Calculated properties

## the reaction H2O2* → 2 OH* on Ir(111) precovered with 9.7 O per nm², 1.03 nm² cell
rev-vdW-DF2 results
remark: not checked against measurements; the layer rearranges into a higher form than its reference, and a lower one may exist; the search may have missed a lower arrangement of the layer
reaction energy for separately adsorbed reactants and products: -1.68 eV

## C in Fd-3m, Mo on C's site, charge -1, spin 1/2, about D2d symmetry
DFT-HSE06 results
net spin magnetization summed over all C sites: 0.28 electrons
net spin magnetization summed over all Mo sites: 0.72 electrons

## 5-atom Co cluster on bare hexagonal La2O3(0001), no reaction with the surface
DFT-PBEsol results
remark: the same calculation in r2SCAN+rVV10 missed its lab check
energy of the heaped or upright form relative to the flat-lying form: -0.30 eV

## hydroxylated α-Al2O3(0001), with 5.1 terminal OH and 5.1 bridging OH per nm², reaction O-H* + ZnEt2 → O-ZnEt* + C2H6 (first ligand exchange), 1.37 nm² cell
r²SCAN+rVV10 results
E_HOMO − E_vac of the slab before the reaction step: -7.48 eV
position of the initial slab's lowest empty electronic state relative to E_vac: -1.76 eV
Δμ⊥ per cell (TS minus unreacted surface, positive toward vacuum): 0.37 e Å